Task: estimate the HSE06 (relaxed in HSE06) result for interstitial H in amorphous In-Ga-Zn oxide (In:Ga:Zn = 2:3:1) (174-atom sample no. 6, Fermi level at the conduction band minimum, against ½H2) (remark: a learned potential made the glass; not checked against measurements).
Answer: defect formation energy at the lowest-energy site, q = +1 -1.07 eV

Task: estimate the r2SCAN+rVV10 with HSE06 band edges result for aluminum-site gadolinium in ordered AlSb0.75As0.25 (P-43m) (atomically ordered alloy).
Answer: only stable charge state q 0.00 e

Q: What does ωB97M-V//ωB97X-D3(BJ) give for the reaction of SiH(CH3)(OH)2 with H2O to form SiH(OH)3 and CH4 in the gas phase (remark: this method missed its lab check on activation energies)?
A: The ΔH‡(298 K) relative to separated reactants on the singlet surface is 150.7 kJ/mol.

Task: estimate the DFT (r2SCAN) result for a Si vacancy with added 2 H near the interface of SiO2 on the polar faces of 4H-SiC (at a depth of 0.7 Å in 4H-SiC, measured from interface 1 between its Si face (0001) and SiO2) (remark: one site in one model; the defect moves or rebonds away from this site; includes a wider rearrangement of the stack; not checked against measurements).
Answer: passivation energy E_pass vs. H2 molecules at E_F = E_v + E_g/2 of 4H-SiC (exothermic if negative) -2.73 eV

Task: estimate the DFT (r2SCAN) result for an O atom (bonded to 1 In, 1 Ga and 2 Zn; 3.30 Å from the defect) at interstitial H (charge +1; as a hydroxyl; nearest metals Ga at 2.3 Å, In at 2.6 Å, In at 2.8 Å, Ga at 3.1 Å and In at 3.2 Å) in amorphous 2:1:1 indium-gallium-zinc oxide (remark: such values missed their lab check; a learned potential made the glass; includes a lasting rearrangement of the glass; the sign means little, as η is near 1).
Answer: ¹⁷O quadrupole coupling C_Q (eQV_zz/h) -4.17 MHz and EFG asymmetry parameter η 0.95

Task: estimate the DFT (r2SCAN) result for F diffusion along the Σ3(112)[1-10] symmetric tilt GB in fcc Rh (remark: this method missed its lab check).
Answer: total activation energy for diffusion along [1-10] 0.90 eV, total activation energy for diffusion along [11-1] 2.31 eV, minimum activation energy over directions, referenced to bulk diffusion -1.57 eV and minimum Q_gb plus segregation energy, relative to lattice diffusion -2.61 eV

Task: estimate the G0W0@ωB97X-D3(BJ)//ωB97X-D3(BJ) result for gaseous Ni(Me-amd)2 (name: bis(N,N'-dimethylacetamidinato)nickel) (remark: not checked against measurements).
Answer: E_B of occupied level 1 (numbered from the HOMO, degenerate levels grouped) 6.9 eV, E_B of occupied level 2 (numbered from the HOMO, degenerate levels grouped) 7.3 eV, E_B of occupied level 3 (numbered from the HOMO, degenerate levels grouped) 7.5 eV, E_B of occupied level 4 (numbered from the HOMO, degenerate levels grouped) 7.5 eV, E_B of occupied level 5 (numbered from the HOMO, degenerate levels grouped) 8.7 eV and E_B of occupied level 6 (numbered from the HOMO, degenerate levels grouped) 8.8 eV

Q: What does LAK on r2SCAN geometries give for a Ga atom (bonded to 4 O; 3.69 Å from the defect) at interstitial H (charge +1; as a hydroxyl; nearest metals Ga at 2.4 Å, Ga at 2.5 Å, Ga at 2.9 Å, Ga at 3.1 Å and Zn at 3.3 Å) in a-Ga-Zn-O (cation ratio Ga:Zn = 5:1) (remark: such values missed their lab check; a learned potential made the glass)?
A: The ⁷¹Ga quadrupolar coupling constant C_Q is -19.1 MHz.